Calculations on Si–H bond cleavage in Si(OH)₃-H by OH⁻ in aqueous solution (3 additional explicit water molecules, 1 M etchant, associative mechanism) with ωB97M-V/C-PCM//B3LYP-D4 (remark: this method missed its lab check; the change with temperature is unreliable) yield a common logarithm of the transition-state theory (TST) rate per bond per second in 1 molar etchant at 80 °C of 6.0. Calculations on the cleavage of the Ge–O bond by HF in water for the GeF₃-OGe(OH)₃ cluster model of GeO₂ (3 additional explicit water molecules, 1 M etchant, associative mechanism) with PBE0-D3(BJ)/SMD//B3LYP-D4 (remark: this method missed its lab check; the change with temperature is unreliable) yield a common logarithm of the transition-state theory (TST) rate per bond per second in 1 molar etchant at 80 °C of 9.0.